As measured, Nb3S4 (P63/m) has a = 9.583, c = 3.376 Å (hexagonal). At the DFT (r2SCAN) level, Nb3S4 [P63/m] shows a lattice constant a of 9.627 Å, a lattice constant c of 3.398 Å, a density ρ of 4.956 g/cc, an average nearest-neighbour interatomic distance of 2.479 Å and a smallest interatomic separation of 2.459 Å.
At the DFT (PBEsol) level, the (10-10) InSc2 surface [P6_3/mmc] (4.3 Å thick film) shows an average DOS within approximately ±0.2 eV of the Fermi level of 1.481 states/eV per atom.